Relaxed structures from a DFT study of the etch step (*O)3Si(OH) + HCl(g) → (*O)2SiCl(OH) + *OH (HCl breaking the Si-O back bond) on amorphous SiO2 with 1.4 free OH per nm²

They can include metastable forms, forms that only their symmetry keeps from distorting, and reference structures, such as a clean host or a free molecule. Many lattices were held, and may come from another functional. Learned potentials proposed many of the starting structures, and made any amorphous part.

A slab (1 Cl, 9 H, 58 O and 29 Si atoms), relaxed in r2SCAN+rVV10 with the first 34 atoms held:
97
Lattice="12.0481 0 0 -0.1842 12.0409 0 0 0 25" pbc="T T F"
H 6.495 8.504 6
H 1.397 2.37 6.221
H 5.891 4.253 6.189
H 11.44 11.547 6.235
O 0.269 11.591 6.618
O 0.771 2.226 6.933
O 8.161 3.645 7.092
H 10.633 4.226 7.212
Si 6.606 3.958 7.436
Si 6.571 8.685 7.449
Si 0.771 0.764 7.654
O 7.192 10.182 7.744
H 2.94 4.14 7.884
Si 9.444 3.98 8.027
O 5.941 2.668 8.148
O 7.549 7.546 8.092
O 5.076 8.57 8.086
O 2.237 0.405 8.21
O 6.488 5.182 8.481
O 9.145 0.083 8.704
O 11.695 0.874 8.784
O 9.067 5.368 8.81
O 3.884 10.753 8.875
O 9.703 2.679 8.951
Si 7.654 6.183 8.968
Si 7.948 10.878 9.001
Si 3.326 0.06 9.347
Si 10.2 1.178 9.301
Si 4.285 9.267 9.312
O 8.806 9.659 9.647
O 2.968 8.441 9.835
O 6.863 11.426 10.101
O 5.329 9.28 10.562
O 2.308 11.819 10.685
Si 2.945 4.309 9.371
O 4.469 1.155 9.649
Si 5.322 2.519 9.627
O 2.956 5.896 9.597
O 4.32 3.721 9.993
O 1.723 3.656 10.238
O 7.323 6.409 10.534
O 6.57 2.634 10.642
Si 2.824 7.075 10.668
O 10.477 1.096 10.873
Si 9.126 9.477 11.291
O 1.403 6.945 11.442
O 9.128 3.251 11.538
Si 7.713 2.486 11.745
O 4.087 7.128 11.698
Si 7.102 11.598 11.672
O 8.138 0.918 11.828
Si 1.316 3.376 11.797
O 8.971 7.932 11.763
O 10.551 10.058 11.832
Si 10.428 2.324 11.923
O 11.757 3.219 11.879
Si 5.04 8.433 11.941
Si 7.656 6.987 12.005
O 7.984 10.319 12.083
Si 2.037 0.323 12.161
O 2.02 1.965 12.243
O 6.438 7.924 12.536
O 0.356 11.837 12.522
O 5.822 11.88 12.629
O 1.683 4.696 12.726
Si 1.086 6.235 12.876
O 4.277 9.447 12.91
O 7.793 5.806 13.103
Si 11.357 10.728 13.095
O 7.172 2.879 13.183
O 2.92 11.766 13.236
O 10.21 1.624 13.344
O 11.556 6.117 13.264
O 0.236 9.585 13.799
Si 3.705 10.53 13.946
O 1.714 7.299 13.964
Si 9.341 0.56 14.241
O 10.284 11.377 14.189
Si 6.307 0.005 14.256
O 7.74 11.698 14.302
Si 1.357 8.753 14.633
Si 7.956 5.405 14.695
Si 10.798 6.164 14.711
Si 7.368 2.549 14.763
O 9.565 5.14 14.798
O 2.651 9.701 14.85
Cl 9.946 8.048 14.916
O 4.955 11.087 14.854
O 6.16 1.458 14.987
O 8.741 1.772 15.231
O 7.278 4.053 15.331
H 7.571 7.451 15.478
O 7.313 6.541 15.642
O 11.799 5.856 15.928
O 0.827 8.351 16.125
H 0.289 6.612 16.221
H 0.362 9.013 16.641

A slab (1 Cl, 9 H, 58 O and 29 Si atoms), relaxed in r2SCAN+rVV10 with the first 34 atoms held:
97
Lattice="12.0481 0 0 -0.1842 12.0409 0 0 0 25" pbc="T T F"
H 6.495 8.504 6
H 1.397 2.37 6.221
H 5.891 4.253 6.189
H 11.44 11.547 6.235
O 0.269 11.591 6.618
O 0.771 2.226 6.933
O 8.161 3.645 7.092
H 10.633 4.226 7.212
Si 6.606 3.958 7.436
Si 6.571 8.685 7.449
Si 0.771 0.764 7.654
O 7.192 10.182 7.744
H 2.94 4.14 7.884
Si 9.444 3.98 8.027
O 5.941 2.668 8.148
O 7.549 7.546 8.092
O 5.076 8.57 8.086
O 2.237 0.405 8.21
O 6.488 5.182 8.481
O 9.145 0.083 8.704
O 11.695 0.874 8.784
O 9.067 5.368 8.81
O 3.884 10.753 8.875
O 9.703 2.679 8.951
Si 7.654 6.183 8.968
Si 7.948 10.878 9.001
Si 3.326 0.06 9.347
Si 10.2 1.178 9.301
Si 4.285 9.267 9.312
O 8.806 9.659 9.647
O 2.968 8.441 9.835
O 6.863 11.426 10.101
O 5.329 9.28 10.562
O 2.308 11.819 10.685
Si 2.98 4.294 9.356
O 3.072 5.887 9.522
Si 5.34 2.504 9.633
O 4.486 1.14 9.651
O 4.337 3.698 10.008
O 1.745 3.641 10.203
O 6.599 2.631 10.639
O 7.396 6.403 10.555
Si 2.863 7.041 10.607
O 10.456 1.074 10.872
O 1.409 6.799 11.28
Si 9.114 9.527 11.274
O 9.171 3.244 11.542
O 4.102 7.12 11.666
O 10.535 10.168 11.701
Si 7.068 11.619 11.682
Si 7.736 2.516 11.755
Si 1.377 3.326 11.766
O 9.02 7.997 11.787
O 8.115 0.935 11.881
Si 10.461 2.299 11.922
O 11.815 3.155 11.88
Si 7.743 7.008 12.016
Si 5.051 8.42 11.956
O 7.961 10.34 12.087
Si 2.03 0.3 12.161
O 2.105 1.939 12.226
O 6.46 7.874 12.526
O 0.306 11.935 12.489
O 5.785 11.921 12.637
O 1.792 4.63 12.675
Si 1.21 6.168 12.77
O 4.316 9.389 13.012
Si 11.345 10.762 12.986
O 8.079 5.899 13.15
O 7.207 2.985 13.182
O 10.205 1.603 13.342
O 2.822 11.64 13.253
O 11.746 6.11 13.353
O 0.244 9.569 13.527
O 1.946 7.312 13.688
Si 3.601 10.435 14.022
O 10.24 11.313 14.107
Si 9.319 0.501 14.193
Si 6.245 0.078 14.273
O 7.68 11.709 14.319
Si 1.197 8.586 14.41
Si 7.512 2.656 14.741
Si 8.275 5.688 14.77
O 2.467 9.563 14.869
O 4.848 11.171 14.864
O 6.245 1.579 14.976
Si 11.429 6.35 14.96
O 9.818 6.122 15.116
O 8.803 1.733 15.24
O 7.859 4.16 15.279
O 0.066 7.818 15.345
H 7.291 7.566 15.495
O 7.251 6.614 15.61
O 0.183 5.317 15.897
H 10.217 2.289 16.112
H 11.896 4.425 16.065
Cl 11.392 2.333 16.691

A slab (1 Cl, 9 H, 58 O and 29 Si atoms), relaxed in r2SCAN+rVV10 with the first 34 atoms held:
97
Lattice="12.0481 0 0 -0.1842 12.0409 0 0 0 25" pbc="T T F"
H 6.495 8.504 6
H 1.397 2.37 6.221
H 5.891 4.253 6.189
H 11.44 11.547 6.235
O 0.269 11.591 6.618
O 0.771 2.226 6.933
O 8.161 3.645 7.092
H 10.633 4.226 7.212
Si 6.606 3.958 7.436
Si 6.571 8.685 7.449
Si 0.771 0.764 7.654
O 7.192 10.182 7.744
H 2.94 4.14 7.884
Si 9.444 3.98 8.027
O 5.941 2.668 8.148
O 7.549 7.546 8.092
O 5.076 8.57 8.086
O 2.237 0.405 8.21
O 6.488 5.182 8.481
O 9.145 0.083 8.704
O 11.695 0.874 8.784
O 9.067 5.368 8.81
O 3.884 10.753 8.875
O 9.703 2.679 8.951
Si 7.654 6.183 8.968
Si 7.948 10.878 9.001
Si 3.326 0.06 9.347
Si 10.2 1.178 9.301
Si 4.285 9.267 9.312
O 8.806 9.659 9.647
O 2.968 8.441 9.835
O 6.863 11.426 10.101
O 5.329 9.28 10.562
O 2.308 11.819 10.685
Si 2.984 4.292 9.353
O 3.073 5.885 9.518
Si 5.342 2.503 9.633
O 4.484 1.141 9.651
O 4.339 3.697 10.009
O 1.748 3.637 10.199
O 6.601 2.628 10.636
O 7.397 6.4 10.556
Si 2.869 7.039 10.6
O 10.458 1.076 10.872
O 1.41 6.801 11.27
Si 9.106 9.522 11.277
O 9.166 3.246 11.541
O 4.097 7.118 11.667
O 10.526 10.164 11.712
Si 7.068 11.619 11.685
Si 7.732 2.515 11.758
Si 1.372 3.32 11.757
O 9.017 7.992 11.79
O 8.116 0.935 11.881
Si 10.457 2.302 11.921
O 11.812 3.163 11.87
Si 7.736 7.006 12.021
Si 5.049 8.419 11.956
O 7.953 10.335 12.087
Si 2.027 0.294 12.16
O 2.095 1.933 12.228
O 6.453 7.874 12.519
O 0.308 11.917 12.486
O 5.782 11.916 12.638
O 1.789 4.625 12.669
Si 1.208 6.16 12.749
O 4.297 9.384 13.005
Si 11.323 10.771 12.996
O 7.195 2.984 13.179
O 8.058 5.894 13.158
O 10.22 1.614 13.343
O 11.735 6.102 13.317
O 2.813 11.636 13.259
O 0.199 9.565 13.569
O 1.919 7.301 13.693
Si 3.601 10.431 14.022
O 10.24 11.343 14.116
Si 9.312 0.534 14.213
Si 6.247 0.076 14.275
O 7.681 11.716 14.318
Si 1.185 8.583 14.405
Si 7.501 2.656 14.743
Si 8.256 5.69 14.777
Si 11.419 6.304 14.918
O 2.453 9.555 14.865
O 4.843 11.166 14.862
O 6.228 1.577 14.973
O 9.828 6.061 15.108
O 8.795 1.761 15.227
O 7.789 4.179 15.275
O 0.039 7.784 15.347
O 7.333 6.708 15.621
O 0.192 5.251 15.836
H 7.76 7.521 15.918
H 11.867 4.375 15.959
H 10.56 8.754 16.143
Cl 9.457 9.214 16.648

A slab (1 Cl, 9 H, 58 O and 29 Si atoms), relaxed in r2SCAN+rVV10 with the first 34 atoms held:
97
Lattice="12.0481 0 0 -0.1842 12.0409 0 0 0 25" pbc="T T F"
H 6.495 8.504 6
H 1.397 2.37 6.221
H 5.891 4.253 6.189
H 11.44 11.547 6.235
O 0.269 11.591 6.618
O 0.771 2.226 6.933
O 8.161 3.645 7.092
H 10.633 4.226 7.212
Si 6.606 3.958 7.436
Si 6.571 8.685 7.449
Si 0.771 0.764 7.654
O 7.192 10.182 7.744
H 2.94 4.14 7.884
Si 9.444 3.98 8.027
O 5.941 2.668 8.148
O 7.549 7.546 8.092
O 5.076 8.57 8.086
O 2.237 0.405 8.21
O 6.488 5.182 8.481
O 9.145 0.083 8.704
O 11.695 0.874 8.784
O 9.067 5.368 8.81
O 3.884 10.753 8.875
O 9.703 2.679 8.951
Si 7.654 6.183 8.968
Si 7.948 10.878 9.001
Si 3.326 0.06 9.347
Si 10.2 1.178 9.301
Si 4.285 9.267 9.312
O 8.806 9.659 9.647
O 2.968 8.441 9.835
O 6.863 11.426 10.101
O 5.329 9.28 10.562
O 2.308 11.819 10.685
Si 2.983 4.296 9.354
O 3.083 5.889 9.517
Si 5.341 2.503 9.634
O 4.487 1.139 9.651
O 4.336 3.695 10.009
O 1.744 3.654 10.205
O 6.598 2.632 10.642
O 7.392 6.405 10.553
Si 2.868 7.039 10.603
O 10.458 1.073 10.871
O 1.411 6.791 11.271
Si 9.11 9.528 11.276
O 9.17 3.244 11.542
O 4.1 7.121 11.668
O 10.526 10.171 11.717
Si 7.067 11.621 11.683
Si 7.735 2.516 11.76
Si 1.373 3.326 11.764
O 9.017 7.997 11.787
O 8.116 0.935 11.879
Si 10.459 2.298 11.92
O 11.813 3.158 11.875
Si 7.739 7.009 12.014
Si 5.05 8.422 11.956
O 7.953 10.337 12.088
Si 2.027 0.3 12.159
O 2.108 1.939 12.212
O 6.457 7.876 12.527
O 0.306 11.926 12.485
O 5.785 11.923 12.64
O 1.785 4.628 12.684
Si 1.205 6.168 12.76
O 4.311 9.392 13.01
Si 11.335 10.769 13
O 8.068 5.897 13.146
O 7.208 2.983 13.187
O 10.217 1.599 13.339
O 11.735 6.117 13.334
O 2.818 11.645 13.258
O 0.226 9.569 13.55
O 1.937 7.312 13.682
Si 3.601 10.438 14.021
O 10.244 11.329 14.129
Si 9.318 0.521 14.216
Si 6.251 0.082 14.276
O 7.683 11.707 14.323
Si 1.192 8.584 14.413
Si 7.527 2.653 14.748
Si 8.261 5.69 14.766
Si 11.414 6.35 14.938
O 2.465 9.562 14.868
O 4.845 11.176 14.865
O 6.244 1.581 14.981
O 9.805 6.14 15.103
O 8.809 1.745 15.236
Cl 0.595 2.041 15.309
O 7.839 4.171 15.279
O 0.073 7.796 15.355
H 7.328 7.581 15.515
O 7.246 6.629 15.606
H 11.923 4.348 15.802
H 1.707 2.365 15.859
O 0.144 5.272 15.861

A slab (1 Cl, 9 H, 58 O and 29 Si atoms), relaxed in r2SCAN+rVV10 with the first 34 atoms held:
97
Lattice="12.0481 0 0 -0.1842 12.0409 0 0 0 25" pbc="T T F"
H 6.495 8.504 6
H 1.397 2.37 6.221
H 5.891 4.253 6.189
H 11.44 11.547 6.235
O 0.269 11.591 6.618
O 0.771 2.226 6.933
O 8.161 3.645 7.092
H 10.633 4.226 7.212
Si 6.606 3.958 7.436
Si 6.571 8.685 7.449
Si 0.771 0.764 7.654
O 7.192 10.182 7.744
H 2.94 4.14 7.884
Si 9.444 3.98 8.027
O 5.941 2.668 8.148
O 7.549 7.546 8.092
O 5.076 8.57 8.086
O 2.237 0.405 8.21
O 6.488 5.182 8.481
O 9.145 0.083 8.704
O 11.695 0.874 8.784
O 9.067 5.368 8.81
O 3.884 10.753 8.875
O 9.703 2.679 8.951
Si 7.654 6.183 8.968
Si 7.948 10.878 9.001
Si 3.326 0.06 9.347
Si 10.2 1.178 9.301
Si 4.285 9.267 9.312
O 8.806 9.659 9.647
O 2.968 8.441 9.835
O 6.863 11.426 10.101
O 5.329 9.28 10.562
O 2.308 11.819 10.685
Si 2.98 4.29 9.353
O 3.067 5.883 9.52
Si 5.341 2.505 9.634
O 4.484 1.141 9.652
O 4.336 3.698 10.008
O 1.745 3.632 10.197
O 6.597 2.639 10.64
O 7.4 6.4 10.557
Si 2.868 7.04 10.6
O 10.459 1.077 10.871
O 1.409 6.809 11.273
Si 9.105 9.524 11.277
O 9.167 3.249 11.54
O 4.097 7.118 11.667
O 10.524 10.168 11.713
Si 7.067 11.622 11.684
Si 7.732 2.519 11.758
Si 1.371 3.317 11.758
O 9.018 7.994 11.792
O 8.112 0.938 11.87
Si 10.455 2.302 11.922
O 11.811 3.161 11.871
Si 7.738 7.006 12.023
Si 5.05 8.418 11.955
O 7.951 10.336 12.087
Si 2.027 0.294 12.16
O 2.097 1.933 12.228
O 6.454 7.873 12.519
O 0.308 11.918 12.486
O 5.782 11.917 12.639
O 1.796 4.626 12.662
Si 1.21 6.156 12.746
O 4.299 9.381 13.008
Si 11.322 10.775 12.996
O 7.202 2.983 13.184
O 8.063 5.898 13.162
O 10.209 1.608 13.339
O 11.734 6.094 13.306
O 2.812 11.634 13.258
O 0.198 9.565 13.564
O 1.912 7.295 13.702
Si 3.601 10.431 14.021
O 10.243 11.341 14.123
Si 9.316 0.533 14.223
Si 6.248 0.079 14.274
O 7.682 11.717 14.315
Si 1.179 8.584 14.404
Si 7.511 2.655 14.747
Si 8.258 5.694 14.783
Si 11.413 6.301 14.896
O 2.451 9.553 14.864
O 4.842 11.167 14.863
O 6.232 1.579 14.977
O 9.821 6.108 15.117
O 8.797 1.755 15.239
O 7.8 4.18 15.278
O 0.023 7.791 15.347
O 7.32 6.697 15.632
O 0.185 5.145 15.681
H 7.728 7.53 15.896
H 10.533 8.769 16.094
H 0.223 5.147 16.639
Cl 9.452 9.217 16.654

A slab (1 Cl, 9 H, 58 O and 29 Si atoms), relaxed in r2SCAN+rVV10 with the first 34 atoms held:
97
Lattice="12.0481 0 0 -0.1842 12.0409 0 0 0 25" pbc="T T F"
H 6.495 8.504 6
H 1.397 2.37 6.221
H 5.891 4.253 6.189
H 11.44 11.547 6.235
O 0.269 11.591 6.618
O 0.771 2.226 6.933
O 8.161 3.645 7.092
H 10.633 4.226 7.212
Si 6.606 3.958 7.436
Si 6.571 8.685 7.449
Si 0.771 0.764 7.654
O 7.192 10.182 7.744
H 2.94 4.14 7.884
Si 9.444 3.98 8.027
O 5.941 2.668 8.148
O 7.549 7.546 8.092
O 5.076 8.57 8.086
O 2.237 0.405 8.21
O 6.488 5.182 8.481
O 9.145 0.083 8.704
O 11.695 0.874 8.784
O 9.067 5.368 8.81
O 3.884 10.753 8.875
O 9.703 2.679 8.951
Si 7.654 6.183 8.968
Si 7.948 10.878 9.001
Si 3.326 0.06 9.347
Si 10.2 1.178 9.301
Si 4.285 9.267 9.312
O 8.806 9.659 9.647
O 2.968 8.441 9.835
O 6.863 11.426 10.101
O 5.329 9.28 10.562
O 2.308 11.819 10.685
Si 2.944 4.309 9.371
O 4.469 1.155 9.649
Si 5.321 2.52 9.628
O 2.954 5.897 9.6
O 4.319 3.721 9.993
O 1.721 3.656 10.237
O 7.322 6.41 10.533
O 6.568 2.637 10.644
Si 2.822 7.076 10.67
O 10.479 1.097 10.873
Si 9.128 9.478 11.291
O 1.401 6.948 11.442
O 9.128 3.252 11.536
Si 7.713 2.487 11.745
O 4.085 7.13 11.7
Si 7.104 11.599 11.672
O 8.139 0.919 11.821
Si 1.315 3.377 11.796
O 8.971 7.932 11.76
O 10.552 10.058 11.835
Si 10.428 2.325 11.922
O 11.756 3.22 11.88
Si 5.041 8.433 11.941
Si 7.657 6.987 12.004
O 7.985 10.319 12.083
Si 2.038 0.324 12.161
O 2.021 1.967 12.242
O 6.439 7.923 12.536
O 0.359 11.837 12.524
O 5.825 11.882 12.63
O 1.681 4.699 12.724
Si 1.079 6.236 12.875
O 4.28 9.448 12.911
O 7.796 5.803 13.098
Si 11.36 10.727 13.098
O 7.175 2.875 13.185
O 2.925 11.77 13.234
O 10.209 1.626 13.343
O 11.551 6.114 13.264
O 0.244 9.584 13.794
Si 3.711 10.536 13.943
O 1.702 7.301 13.966
Si 9.348 0.561 14.245
O 10.29 11.379 14.192
Si 6.313 0.007 14.257
O 7.745 11.701 14.3
Si 1.364 8.757 14.633
Si 7.954 5.408 14.692
Si 10.791 6.181 14.711
Si 7.374 2.55 14.765
O 9.563 5.15 14.805
Cl 9.939 8.06 14.899
O 2.656 9.71 14.852
O 4.96 11.088 14.856
O 6.165 1.458 14.991
O 8.747 1.773 15.236
O 7.281 4.054 15.33
H 7.543 7.457 15.455
O 7.296 6.545 15.628
O 11.794 5.887 15.929
O 0.848 8.37 16.135
H 0.259 6.649 16.248
H 0.772 9.078 16.778

A slab (1 Cl, 9 H, 58 O and 29 Si atoms), relaxed in r2SCAN+rVV10 with the first 34 atoms held:
97
Lattice="12.0481 0 0 -0.1842 12.0409 0 0 0 25" pbc="T T F"
H 6.495 8.504 6
H 1.397 2.37 6.221
H 5.891 4.253 6.189
H 11.44 11.547 6.235
O 0.269 11.591 6.618
O 0.771 2.226 6.933
O 8.161 3.645 7.092
H 10.633 4.226 7.212
Si 6.606 3.958 7.436
Si 6.571 8.685 7.449
Si 0.771 0.764 7.654
O 7.192 10.182 7.744
H 2.94 4.14 7.884
Si 9.444 3.98 8.027
O 5.941 2.668 8.148
O 7.549 7.546 8.092
O 5.076 8.57 8.086
O 2.237 0.405 8.21
O 6.488 5.182 8.481
O 9.145 0.083 8.704
O 11.695 0.874 8.784
O 9.067 5.368 8.81
O 3.884 10.753 8.875
O 9.703 2.679 8.951
Si 7.654 6.183 8.968
Si 7.948 10.878 9.001
Si 3.326 0.06 9.347
Si 10.2 1.178 9.301
Si 4.285 9.267 9.312
O 8.806 9.659 9.647
O 2.968 8.441 9.835
O 6.863 11.426 10.101
O 5.329 9.28 10.562
O 2.308 11.819 10.685
Si 2.942 4.309 9.371
O 4.469 1.156 9.65
Si 5.321 2.521 9.628
O 2.949 5.896 9.599
O 4.319 3.723 9.992
O 1.722 3.652 10.238
O 7.33 6.407 10.535
O 6.565 2.641 10.649
Si 2.821 7.076 10.67
O 10.476 1.095 10.873
Si 9.127 9.479 11.29
O 1.402 6.947 11.446
O 9.131 3.251 11.537
Si 7.714 2.489 11.746
O 4.085 7.127 11.697
Si 7.102 11.598 11.672
O 8.133 0.921 11.825
Si 1.32 3.373 11.799
O 8.975 7.934 11.764
O 10.553 10.063 11.825
Si 10.429 2.322 11.923
O 11.76 3.213 11.886
Si 5.04 8.432 11.94
Si 7.659 6.994 12.005
O 7.987 10.321 12.082
Si 2.039 0.321 12.162
O 2.029 1.965 12.245
O 6.437 7.921 12.528
O 0.353 11.846 12.517
O 5.822 11.879 12.63
O 1.687 4.695 12.726
Si 1.088 6.234 12.88
O 4.279 9.447 12.907
O 7.802 5.806 13.099
Si 11.36 10.73 13.087
O 7.187 2.883 13.192
O 2.912 11.755 13.242
O 10.204 1.623 13.344
O 11.558 6.109 13.268
O 0.244 9.587 13.78
O 1.715 7.297 13.971
Si 3.703 10.52 13.951
Si 9.346 0.553 14.243
O 10.29 11.373 14.189
O 7.743 11.698 14.298
Si 6.124 12.038 14.256
Si 1.348 8.756 14.635
Si 7.958 5.399 14.679
Si 10.799 6.176 14.714
Si 7.38 2.536 14.767
O 9.564 5.15 14.816
Cl 9.95 8.047 14.918
O 2.658 9.68 14.856
O 4.952 11.086 14.856
O 6.166 1.452 14.99
O 8.751 1.762 15.244
O 7.291 4.043 15.345
O 7.306 6.61 15.531
O 11.8 5.858 15.933
O 0.788 8.409 16.132
H 0.32 6.601 16.202
H 6.94 6.375 16.387
H -0.024 8.852 16.394

A slab (1 Cl, 9 H, 58 O and 29 Si atoms), relaxed in r2SCAN+rVV10 with the first 34 atoms held:
97
Lattice="12.0481 0 0 -0.1842 12.0409 0 0 0 25" pbc="T T F"
H 6.495 8.504 6
H 1.397 2.37 6.221
H 5.891 4.253 6.189
H 11.44 11.547 6.236
O 0.269 11.59 6.618
O 0.771 2.226 6.933
O 8.161 3.645 7.092
H 10.634 4.226 7.212
Si 6.606 3.958 7.436
Si 6.571 8.685 7.449
Si 0.771 0.764 7.654
O 7.192 10.182 7.744
H 2.94 4.14 7.884
Si 9.444 3.98 8.027
O 5.941 2.668 8.148
O 7.549 7.546 8.092
O 5.076 8.57 8.086
O 2.237 0.405 8.21
O 6.488 5.182 8.481
O 9.145 0.083 8.704
O 11.695 0.874 8.784
O 9.067 5.368 8.81
O 3.884 10.753 8.875
O 9.703 2.679 8.951
Si 7.654 6.183 8.968
Si 7.948 10.878 9
Si 3.326 0.06 9.346
Si 10.2 1.178 9.301
Si 4.285 9.267 9.312
O 8.806 9.659 9.647
O 2.968 8.441 9.835
O 6.863 11.426 10.101
O 5.329 9.28 10.562
O 2.308 11.819 10.685
Si 2.942 4.31 9.371
O 4.47 1.154 9.649
Si 5.321 2.521 9.628
O 2.957 5.897 9.6
O 4.316 3.719 9.993
O 1.718 3.659 10.236
O 7.322 6.41 10.534
O 6.565 2.643 10.648
Si 2.823 7.076 10.67
O 10.48 1.099 10.873
Si 9.127 9.479 11.292
O 1.402 6.948 11.442
O 9.129 3.255 11.532
Si 7.715 2.489 11.743
O 4.084 7.132 11.702
Si 7.104 11.602 11.671
O 8.139 0.922 11.814
Si 1.315 3.379 11.796
O 8.97 7.933 11.762
O 10.552 10.059 11.837
Si 10.427 2.328 11.921
O 11.756 3.222 11.883
Si 5.04 8.436 11.942
Si 7.656 6.988 12.004
O 7.985 10.321 12.083
Si 2.038 0.326 12.16
O 2.021 1.968 12.24
O 6.438 7.924 12.537
O 0.359 11.839 12.524
O 5.826 11.888 12.63
O 1.682 4.7 12.725
Si 1.082 6.237 12.876
O 4.281 9.452 12.912
O 7.793 5.806 13.101
Si 11.361 10.729 13.099
O 7.186 2.873 13.189
O 2.924 11.772 13.235
O 10.203 1.63 13.343
O 11.553 6.117 13.262
O 0.245 9.588 13.799
Si 3.711 10.538 13.945
O 1.706 7.302 13.966
Si 9.349 0.564 14.249
O 10.292 11.383 14.194
Si 6.313 0.012 14.257
O 7.746 11.706 14.298
Si 1.365 8.757 14.635
Si 7.955 5.409 14.694
Si 10.793 6.178 14.709
Si 7.379 2.551 14.769
O 9.564 5.15 14.802
Cl 9.941 8.06 14.901
O 2.657 9.71 14.853
O 4.961 11.092 14.855
O 6.167 1.462 14.994
O 8.75 1.773 15.245
O 7.282 4.056 15.333
H 7.55 7.458 15.458
O 7.303 6.547 15.634
O 11.795 5.88 15.928
O 0.848 8.361 16.133
H 0.268 6.641 16.238
H 0.657 9.07 16.753
